{"formula": "ordered MgCl1.5Br0.5", "sg": "#187", "case": "(11-20) face, 10.8 Å thick layer", "xc": "PBE+D3(BJ)", "remark": "doubtful: it includes the strain energy of another functional's geometry", "surface energy [J/m2]": 0.14}
{"formula": "Ru5Si3", "sg": "#55", "case": "(100) face, 5.2 Å thick layer", "xc": "BLYP", "remark": "doubtful: it includes the strain energy of another functional's geometry", "surface energy [J/m2]": 1.77}
{"formula": "Pb3SSe2", "sg": "#71", "case": "(010) face, 9.1 Å thick layer", "xc": "PBEsol", "surface energy [J/m2]": 0.28}
{"formula": "yttrium orthotantalate (YTaO4)", "sg": "#119", "case": "(100) face, 6.0 Å thick layer", "xc": "SevenNet-l3i5 (machine-learned potential)", "surface energy [J/m2]": 0.81}
{"formula": "β-cobalt monoaluminide", "case": "(110) face, 8.0 Å thick layer", "xc": "PBE", "remark": "doubtful: it includes the strain energy of another functional's geometry", "surface energy [J/m2]": 2.14}
{"formula": "ordered Sr0.25Ca0.75O", "sg": "#166", "case": "(11-20) face, 5.2 Å thick layer", "xc": "SevenNet-l3i5 (machine-learned potential)", "surface energy [J/m2]": 1.49}
{"formula": "CuPt-ordered In0.5Ga0.5P", "sg": "#160", "case": "(11-20) face, 6.0 Å thick layer", "xc": "LDA", "remark": "doubtful: it includes the strain energy of another functional's geometry", "surface energy [J/m2]": 0.88}
{"formula": "dicalcium nitride hydride (Ca2NH)", "sg": "#164", "case": "(10-10) face, 9.0 Å thick layer", "xc": "PBEsol", "surface energy [J/m2]": 0.84}